Simulation summary

TASK predicts that the (110) surface of CaIrB in C2/m (10.9 Å film) has a density of states within about 0.2 eV of the Fermi level of 0.251 states/eV per atom. vdW-DF-C09 predicts that a (100) slab of TaRuRhGe (about 8 Å thick, with Ir for the outermost Rh) has a density of states within about 0.2 eV of the Fermi level of 0.614 states/eV per atom.